First-principles data

According to DFT-LDA, CoC2N2S2 [C2/m, no. 12] (at 2 GPa) has a net magnetization of 0.12 μ_B/atom.